Computed values

In2Se, (001) film, about 9 Å thick, with Ag for the outermost In | DFT (r2SCAN) | computed energy band gap 0.00 eV
LaNi2BiSb (space group P4/nmm) | MS-PBEl (remark: doubtful: it includes the strain energy of another functional's geometry) | formation energy per atom -0.61 eV atom⁻¹
intermetallic V₈Pt (101) (space group I4/mmm, #139), 11.4-Å-thick slab | optB88-vdW (remark: doubtful: it includes the strain energy of another functional's geometry) | γ_surf 2.95 J/m2
Li₂VGeO₅ (space group P4/nmm, #129), point defect Pb_Ge, 1 out of 4 | DFT (r2SCAN) | unit cell dimension a 6.607 Å | c-axis length 4.607 Å | doped-site bond distance d_avg, averaged over the 4 nearest neighbours 2.405 Å | relative variation of the volume per atom 5.381 %